Computed values

Q: What does PBEsol at r2SCAN's lattice give for the P_N-P_N complex in wurtzite gallium mononitride (defect charge +2, Cs point symmetry)?
A: The average distance between the defect P atom and 3 neighboring Ga atoms is 2.257 Å.